Computed values

## Mo3NbTaTi [Cmm2], strained +2.25% in shear between [001] and [010]
DFT-PBEsol results
computed band gap: 0.00 eV